DFT results

DFT-HSE06 predicts that an N dangling bond (backed by two Si and one Al) near the interface of Si₃N₄ on the polar faces of Al₀.₂₅Ga₀.₇₅N (1.1 Å into the amorphous Si3N4 from interface 1, the metal face, (0001), of Al0.25Ga0.75N against Si3N4) (remark: one site in one model; the carrier is trapped on other atoms nearby; this method missed its lab check) has a transition level above valence band of Al0.25Ga0.75N (0/-1) of 1.23 eV.

TASK predicts that near-interface N vacancy in Al₂O₃/Al₀.₂₅Ga₀.₇₅N(0001) (6.1 Å into the Al0.25Ga0.75N from interface 2, the N face, (000-1), of Al0.25Ga0.75N against Al2O3, at a site bonded to 1 Al + 3 Ga) (remark: one site in one model; one charge is only metastable; the same calculation in HSE06 missed its lab check) has a transition level above valence band of Al0.25Ga0.75N (+2/+1) of -0.08 eV.

HISS predicts that an N dangling bond (backed by two Ga and one Al) near the interface of SiO2 on the polar faces of Al0.25Ga0.75N (1.1 Å into the Al0.25Ga0.75N from interface 2, the N face, (000-1), of Al0.25Ga0.75N against SiO2) (remark: one site in one model; the same calculation in HSE06 failed its lab check on Si and SiC) has a transition level above valence band of Al0.25Ga0.75N (0/-1) of 2.21 eV.